DFT results

| Formula | System | Functional | Remark | Ta-Ta bond length (min) [Å] | Longest Ta-Ta bond distance [Å] | Substrate–adsorbate bond distance d(Ta–O) [Å] |
|---|---|---|---|---|---|---|
| clean (110) surface of tantalum | surface Ta atom (bonded to 10 Ta, and to O of the adsorbate; level with the adsorbate-free surface's top heavy atom; one of 2 alike) beside reacted H2O (split into OH (on Ta) and H (on Ta)), surface coverage 0.81 nm⁻² | r2SCAN+rVV10 | other products may be lower | 2.79 | 3.30 | 2.23 |